DFT results

PET-MAD-S 1.6 (machine-learned potential) predicts that tetragonal ordered In0.75Ga0.25Te [No. 97] (+2.25% biaxial strain in (001), no Poisson relaxation) has an elastic strain energy of 4.630 meV per atom and a mean in-plane stress (negative in compression) of 0.985 GPa.
r2SCAN meta-GGA gives monoclinic ordered InP0.6As0.4 [No. 8] (uniaxial [010] strain of +1.2%) an elastic strain energy of 1.032 meV per atom and a longitudinal stress in uniaxial tension (+) or compression (−) of 1.022 GPa.
rev-vdW-DF2 predicts that orthorhombic Mo3 Re1 S8 [No. 44] (uniaxial [100] strain of +1.5%) has an elastic strain energy of 2.037 meV per atom and a longitudinal stress in uniaxial tension (+) or compression (−) of 2.118 GPa.
EAM (force field) gives monoclinic ordered W0.6Mo0.4 [No. 12] ((001) in-plane biaxial strain of -1.6%) an elastic strain energy of 13.63 meV per atom and a mean in-plane stress (negative in compression) of -8.719 GPa.